Simulation summary

Pt3Te2 (No. 155) (+1.5% biaxial strain in the (11-20) plane) was studied in TPSS, where its calculated bandgap equals 0.00 eV. Within PBEsol+SOC, WFe2Ni (No. 123) (+1.6% biaxial strain in the (001) plane, other dimensions held) is found to have a calculated bandgap of 0.00 eV. stibnite-type Bi2S3 (+3% biaxial strain in the (100) plane, other dimensions held) was studied in CAM-B3LYP, where its calculated bandgap equals 4.59 eV. As measured, unstrained Bi2S3 (Pnma) has a band gap of 1.3 eV (direct). Within mBEEF, AlGa3P4 (No. 156) is found to have a calculated bandgap of 1.94 eV.